Simulation summary

Within r2SCAN, tetragonal LiPdSi (P4/nmm, tetragonal) is found to have a magnetic moment of 0.00 μB per atom.

tetragonal Cs₂TlNiO₄ (I4̄, tetragonal) was studied in r2SCAN+U, where its magnetic moment equals 0.00 μB per atom.

Within r2SCAN+rVV10, hexagonal Hg₃AsTe₄Cl (P6₃mc, hexagonal) is found to have a magnetic moment of 0.00 μB per atom.

cubic niobium monoxide (Pm3̄m, cubic) was studied in r2SCAN, where its magnetic moment equals 0.00 μB per atom.

Within r2SCAN, BaSr2SiO5 (I4/mcm) is found to have a magnetic moment of 0.00 μB per atom.

Within r2SCAN, tetragonal Gd₂Pt₂Pb (P4/mbm, tetragonal) is found to have a magnetic moment of 0.00 μB per atom.

Within r2SCAN, SrSmAlO4 (I4mm) (remark: 4f moments left out) is found to have a magnetic moment of 0.00 μB per atom.

YBiV2O8 (I-4) was studied in r2SCAN+rVV10, where its magnetic moment equals 0.00 μB per atom.